When AlB2PAs2 [Imm2] (+2% uniaxial strain along [010]) is calculated with PET-OMat-S (machine-learned potential), the strain energy is 3.937 meV per atom and the axial stress under uniaxial loading (tensile positive) is 3.923 GPa.
We ran LDA on ordered KSe0.5S0.5 [P63mc, #186] (+4.5% biaxial strain in the (0001) plane, other dimensions held) and found that its strain energy is 21.43 meV per atom and its mean in-plane normal stress in the tension-positive convention is 2.415 GPa.
We ran r²SCAN on MgAs2O6 [P-31m, #162] (-2.4% uniaxial strain along [11-20]) and found that its strain energy is 5.928 meV per atom and its axial stress under uniaxial loading (tensile positive) is -7.933 GPa.
We ran PBEsol+D3 on GaAl2PAs2 [P3m1, #156] (-1.2% biaxial strain in the (0001) plane) and found that its strain energy is 3.494 meV per atom and its mean in-plane normal stress in the tension-positive convention is -2.154 GPa.
We ran MACE-MPA-0 (machine-learned potential) on Ta3Rh5 [Cmmm] (+1.6% biaxial strain in the (001) plane, other dimensions held) and found that its strain energy is 12.03 meV per atom and its mean in-plane normal stress in the tension-positive convention is 7.485 GPa.
When tetragonal perovskite lead titanium oxide (+1.5% shear strain between [001] and [100]) is calculated with PET-OMAD-S (machine-learned potential), the strain energy is 0.487 meV per atom and the τ is 0.819 GPa.
We ran HSE06 on A15 Nb3Sn [Pm-3n] (-2% uniaxial strain along [111]) (remark: doubtful) and found that its strain energy is -3.974 meV per atom.
We ran rigid-ion Morse (force field) on tetragonal strontium titanium oxide [I4/mcm, #140] (-1% uniaxial strain along [100]) (remark: doubtful) and found that its strain energy is 0.972 meV per atom and its axial stress under uniaxial loading (tensile positive) is -2.606 GPa.